Calculated properties

formula & case & functional & remark & result \\
\hline
adlayer of Me-amd on Ni-terminated δ-Ni2Si(100) (axes b < a < c) & 1.57 nm² cell, Me-amd: N,N'-dimethylacetamidinate & rev-vdW-DF2 & the surface itself rearranges; a forced packing, past saturation & work function (4.5 per nm²) 2.77 eV; mean Bader charge per adsorbate (4.5 per nm²) -0.64 e; work function (5.1 per nm²) 3.25 eV; mean Bader charge per adsorbate (5.1 per nm²) -0.65 e \\
adsorbate layer of CO on TaSi2(10-12) with Si termination & lateral cell area: 1.53 nm² & rev-vdW-DF2 & lies above a mixture of thinner and denser layers in rev-vdW-DF2 & work function (7.9 per nm²) 5.96 eV; mean Bader charge per adsorbate (7.9 per nm²) -0.55 e \\